Formula & System & Theory & Shortest N-Y bond length between adsorbate and surface [Å] & Shortest H-Y bond length between adsorbate and surface [Å] & Shortest Si-O bond length between adsorbate and surface [Å] & Largest change in d(Si–H) from the free to the adsorbed molecule [Å] & Largest change in d(Si–N) from the free to the adsorbed molecule [Å] \\
\hline
trisilylamine adsorbed on hydroxylated bixbyite Y2O3(111), with 3.1 bridging OH per nm² & molecularly adsorbed at 0.52 per nm² & r2SCAN+rVV10 & 2.86 & 2.32 & 1.75 & 0.100 & 0.062 \\